r2SCAN run on AuPdNb3 (I4mm, tetragonal) finished: interband ε2 (0.5 eV) = 76, interband ε2 (0.75 eV) = 60, interband ε2 (1 eV) = 38, interband ε2 (1.25 eV) = 30, interband ε2 (1.5 eV) = 32, interband ε2 (2 eV) = 27
r2SCAN run on Zr2ON2 (Pnma, orthorhombic) finished: field gradient Vzz (O) = 2.14 ×10²¹ V/m², field gradient's asymmetry (O) = 0.29, quadrupole coupling size (O) = 1.32 MHz, highest NQR line (O) = 0.390 MHz
r2SCAN+rVV10 run on C7H7BF3KO (Pca2_1, orthorhombic) finished: hole mass (along c) = 30 m_e
r2SCAN+rVV10 run on UNd2Rb2S6 (C2/m, monoclinic) (remark: 4f levels left out) finished: theoretical least direct gap = 0.85 eV